Computed values

Within DFT-PBE, trigonal Cu2InAlSe4 (11-20) (#164) (slab thickness = 9.9 Å) is found to have a computed smallest valence-to-conduction band gap at the same k-point of 0.646 eV.